Computed values

gaseous LiF⁻ (doublet, anion of: lithium fluoride) was studied in ωB97X-D3(BJ), where its Hirshfeld atomic charge of Li equals -0.36 e, its Hirshfeld atomic charge of F equals -0.64 e, its integrated spin density on the Li atom (Hirshfeld partitioning) equals 0.99 and its integrated spin density on the F atom (Hirshfeld partitioning) equals 0.01.

gaseous LiF⁺ (doublet, cation of: lithium fluoride) was studied in ωB97X-D3(BJ), where its Hirshfeld atomic charge of Li equals 0.85 e, its Hirshfeld atomic charge of F equals 0.14 e, its integrated spin density on the Li atom (Hirshfeld partitioning) equals 0.01 and its integrated spin density on the F atom (Hirshfeld partitioning) equals 0.99.